## WFe3Pd4 (I4/mmm)
DFT-r2SCAN results
magnetocrystalline anisotropy field from self-consistent r2SCAN calculations: -3.3 T
self-consistent r2SCAN magnetic hardness parameter: 0.00
theoretical maximum BH product from self-consistent r2SCAN calculations: 0 kJ/m³
magnetization μ_0M (r2SCAN): 0.83 T

## YFeC(102) (P4_2/mmc)
DFT-r2SCAN results
surface energy: 1.59 J m⁻²